Simulation summary

Rh3Sn4 (R-3m) was studied in r²SCAN, where its E_f equals -0.32 eV/atom. Within PBEsol, Co4HfIn4Pd4Zr3 (P-43m) is found to have an E_f of -0.45 eV/atom. Cd3MgO4 (Cmmm) (Imma order) was studied in LDA (remark: doubtful: it includes the strain energy of another functional's geometry), where its E_f equals -1.68 eV/atom. BaCaHf2O6 (Amm2) was studied in vdW-DF-C09 (remark: doubtful: it includes the strain energy of another functional's geometry), where its E_f equals -3.66 eV/atom. IrLaSn2 (Cmcm) was studied in r²SCAN, where its E_f equals -0.77 eV/atom. Within r²SCAN, T′-lanthanum cuprate (I4/mmm) (remark: doubtful: it includes the strain energy of another functional's geometry) is found to have an E_f of -2.93 eV/atom. AuIr2Zr (P4/mmm) was studied in r²SCAN, where its E_f equals -0.63 eV/atom. Na5AgAs2 (R-3m) was studied in HSE06, where its E_f equals -0.44 eV/atom. Within HSE06, Cl6CsHgSb (P312) is found to have an E_f of -1.10 eV/atom. PbHgTe2 (Amm2) was studied in HSE06 (remark: doubtful: it includes the strain energy of another functional's geometry), where its E_f equals -0.15 eV/atom. Within SCAN, PdWS2Se2 (P-3m1) (remark: doubtful: it includes the strain energy of another functional's geometry) is found to have an E_f of -0.24 eV/atom. CaSrTe4 (P4/nbm) was studied in PBEsol, where its E_f equals -1.09 eV/atom.